Computed values

We ran LDA on BiSb₃S₃Te₃ in Cm and found that its conduction-band effective mass is 0.21 m_0.